First-principles data

formula  symmetry  case  method  result
trigonal La2Au6Al  P-3m1  -  OFR2  D(E) averaged from about 0.2 eV below to about 0.2 eV above EF 0.431 states/eV per atom
tetragonal Zn2GeO4 (zinc orthogermanate)  I-42d  -  MACE-MPA-0 (machine-learned potential)  Voigt–Reuss–Hill shear modulus 38.54 GPa; Hill-averaged Young's modulus 103.9 GPa; C11 141.9 GPa; C12 98.65 GPa; C13 98.65 GPa; C33 150.5 GPa
monoclinic La4Y2C3Se3  C2/m  -  HISS  calculated lowest direct band-gap energy E_dir 0.695 eV
triclinic C4H5N3O5  P-1  +0.75% biaxial strain in the (001) plane  HSE06+D3  maximum distance from O to its first-shell neighbors 1.229 Å